{"compound": "rhombohedral BaIn4As2", "space_group": "R-3m, no. 166", "system": "constrained to the Li4BaAs2 lattice", "method": "DFT-HSE06", "calculated band gap Eg [eV]": 0.00}
{"compound": "trigonal Pb3Mg3Se5Te", "space_group": "P3m1, no. 156", "method": "DFT-r2SCAN", "calculated band gap Eg [eV]": 1.18}
{"compound": "AgP2BiSe6", "system": "2D sheet", "method": "HSE06@PBE", "calculated band gap Eg [eV]": 2.36}
{"compound": "hexagonal Sn3Ag2Au", "space_group": "P6_3/mmc, no. 194", "method": "sX-LDA", "calculated band gap Eg [eV]": 0.00}
{"compound": "orthorhombic SnBr2", "space_group": "Pnma, no. 62", "system": "uniaxial strain ε = -3% along [001]", "method": "evGW@r2SCAN", "calculated band gap Eg [eV]": 3.78, "experiment": "unstrained SnBr2 (Pnma): band gap = 3.4 eV"}
{"compound": "cubic CSe2", "space_group": "Pa-3, no. 205", "system": "at a pressure of 2 GPa", "method": "evGW0@PBEsol", "calculated band gap Eg [eV]": 3.70}
{"compound": "rhombohedral CoOsZr2", "space_group": "R-3m, no. 166", "system": "+3% (110) biaxial strain, out-of-plane dimension fixed", "method": "HISS", "remark": "not the ground state", "calculated band gap Eg [eV]": 0.00}
{"compound": "rhombohedral ZrPbAl2O6", "space_group": "R3, no. 146", "method": "QSGW", "calculated band gap Eg [eV]": 5.46}
{"compound": "rhombohedral SbGaSe2Te", "space_group": "R3m, no. 160", "system": "at a pressure of 4 GPa", "method": "rev-vdW-DF2", "calculated band gap Eg [eV]": 0.00}
{"compound": "YCu2AlGa", "space_group": "I4mm", "system": "at 5 GPa", "method": "DFT (LDA)", "calculated band gap Eg [eV]": 0.00}
{"compound": "monoclinic ordered GaSe0.25S0.75", "space_group": "Cm, no. 8", "method": "HSE06+D3(BJ)", "calculated band gap Eg [eV]": 2.21}
{"compound": "orthorhombic ZrPbO3", "system": "+3% (001) biaxial strain", "method": "DFT-HSE06", "calculated band gap Eg [eV]": 3.85}
{"compound": "tetragonal Ti2YS4I", "space_group": "P4/mmm, no. 123", "method": "DFT-r2SCAN", "calculated band gap Eg [eV]": 0.00}
{"compound": "monoclinic SnCa2N2", "space_group": "C2/m, no. 12", "method": "DFT-HSE06", "calculated band gap Eg [eV]": 0.00}
{"compound": "orthorhombic CH3Cl3Sn", "space_group": "Pnma, no. 62", "system": "shear strain of +3.6% between the [001] and [010] directions", "method": "HSE06+D3(BJ)", "calculated band gap Eg [eV]": 5.12}
{"compound": "monoclinic ReV", "space_group": "P2_1/m, no. 11", "system": "shear strain of +1.5% between the [010] and [100] directions", "method": "DFT-HSE06", "calculated band gap Eg [eV]": 0.00}